MACE-MPA-0 (machine-learned potential) run on Ti5Te (Cmmm), pressurized to 8 GPa finished: lowest optical phonon at the zone centre (negative if imaginary) = 102.9 cm⁻¹
r2SCAN+D3(BJ) run on H5NBr2 (Imm2), pressurized to 4 GPa finished: volume = 13.1 Å³/atom
r²SCAN run on Tl2SrPb2Se4 (C2/m) finished: formation energy = -0.87 eV/atom
PBEsol run on WIr2Ni (P4/mmm) finished: lowest optical phonon at the zone centre (negative if imaginary) = -56.09 cm⁻¹
LDA run on ordered Si0.5Ge0.125Sn0.375 (Cmm2) finished: transverse speed of sound in a polycrystal = 3.102 km/s, elastic Debye temperature = 353.2 K
HSE06 run on Y3Ru2Pt (P4/mmm) finished: density of states within about 0.2 eV of the Fermi level = 0.296 states/eV per atom
r²SCAN run on BAl4As4Sb (I-4m2), applied [100]–[001] shear of +1.5% (remark: without LO-TO splitting) finished: highest zone-center phonon = 562 cm-1
LDA run on Ti3WPt2 (P4/mmm) finished: density of states within about 0.2 eV of the Fermi level = 0.996 states/eV per atom
LDA run on Ti3Ir2CuGa2Al (Amm2) finished: density of states within about 0.2 eV of the Fermi level = 0.438 states/eV per atom
r²SCAN run on FeCu4S4 (I-42m), ε_[001] = +1%, uniaxial finished: lowest optical phonon at the zone centre (negative if imaginary) = 84.54 cm⁻¹
r2SCAN+rVV10 run on AlBN2 (Pm), pressurized to 2.5 GPa finished: lowest optical phonon at the zone centre (negative if imaginary) = 289.4 cm⁻¹, mean lattice thermal conductivity at 300 K = 80.45 W/(m K), mean lattice thermal conductivity at 300 K with a single isotope of each element = 81.46 W/(m K)
HSE06 run on Cu2ZrP2 (P-3m1), +3% uniaxial strain along [0001] finished: volume = 15.8 Å³/atom